Q: What does r2SCAN+rVV10 give for the etch step (*Si)(*SiH)SiF2 + HF(g) + H2O(g) → (*Si)SiF3 + *SiH2 + H2O(g) (HF breaking the Si-Si chain bond, with H2O as the proton's relay; once the site has reacted with 1 HF) on Si(110), with one H on each top Si atom (1.25 nm² cell) (remark: this method missed its lab check on barriers; a lower path may exist)?
A: The barrier height ΔE‡ above the adsorbed pre-reaction complex is 1.22 eV, the ETS (relative to separated reactants) is 0.38 eV and the reverse barrier height measured from the adsorbed product state is 1.39 eV.

Q: What does ωB97M-V//r2SCAN+rVV10 give for the reaction O-SiMe3* + N2O → O-SiMe2(OMe)* + N2 (oxidant's insertion; following O-H* + SiMe3(NMe2) → O-SiMe3* + HNMe2; the grafted Si is bonded to one O of the surface) on α-cristobalite SiO₂(101) with single silanols (one OH per surface Si) at 4.9 per nm² (cell cross-section 1.63 nm² parallel to the surface) (remark: not checked against measurements)?
A: The ΔE‡ (from the adsorbed state) is 2.77 eV, the TS energy vs. separated reactants is 2.45 eV, the activation energy of the reverse reaction starting from the adsorbed products is 6.22 eV and the effective energy barrier including the desorption step (largest climb from any state to any later state) is 2.77 eV.

Task: estimate the rev-vdW-DF2//r2SCAN+rVV10 result for the reaction Si-H* + AlMe3 → Si-AlMe2* + CH4 (ligand exchange on a hydrogen-ended surface) on (2×1)-reconstructed Si₀.₅Ge₀.₅(100) surface with each dimer atom capped by a single hydrogen atom (cell cross-section 1.22 nm² parallel to the surface) (remark: not checked against measurements; one random arrangement of the alloy).
Answer: ΔE‡ (from the adsorbed state) 0.89 eV, TS energy vs. separated reactants 0.42 eV, activation energy of the reverse reaction starting from the adsorbed products 1.30 eV and effective energy barrier including the desorption step (largest climb from any state to any later state) 0.89 eV

Task: estimate the rev-vdW-DF2//r2SCAN+rVV10 result for the reaction Cl* + H* → HCl(g) (recombinative desorption) at two bonded surface atoms (Ge-Cl and Ge-H) on otherwise H-covered Ge(110) (1.36 nm² cell) (remark: r2SCAN+rVV10 missed its lab check on barriers).
Answer: Ea 1.74 eV, activation energy of the reverse reaction starting from the adsorbed products 0.23 eV and effective energy barrier including the desorption step (largest climb from any state to any later state) 1.74 eV